Simulation summary

MgTeMoO<sub>6</sub> (P2<sub>1</sub>2<sub>1</sub>2, no. 18); DFT (LDA); calculated band gap 2.92 eV
(100) ordered ZnS<sub>0.6</sub>Se<sub>0.4</sub> surface (Imm2, no. 44), 5.8 Å thick layer; DFT-HSE06; electron affinity 3.25 eV
SrGaAlSe4(101) slab (P4/nbm), 4.8 Å film; HSE12 (remark: doubtful: it includes the strain energy of another functional's geometry); surface energy 0.28 J/m²
PuCl3 (P63/m), neutral Pu vacancy, 24-atom cell; mTASK; net spin moment of the cell 22 μB; largest spin moment on one atom 4.685 μB
ScSbSe<sub>2</sub>Te, neutral Se vacancy (V<sub>Se</sub>) (next to 2 Sb and 1 Sc) in a sheet, 30-atom simulation cell; r2SCAN+rVV10 (remark: doubtful); ionization potential 4.50 eV
ordered In<sub>0.4</sub>Al<sub>0.6</sub>P (Cm, no. 8), Zn atom occupying an Al lattice site (Zn<sub>Al</sub>) (site 2 of 3), 1 out of 9; r2SCAN+D4 (remark: doubtful: it includes the strain energy of another functional's geometry); substitution energy 1.63 eV
(001) PoSe<sub>3</sub> surface (Im-3m, no. 229), 11.7 Å thick layer; HSE12s (remark: doubtful: it includes the strain energy of another functional's geometry); surface energy 0.05 J/m²
(001) Cr<sub>2</sub>Co surface (I4/mmm, no. 139), 11.1 Å thick layer; DFT-HSE06; calculated band gap 0.00 eV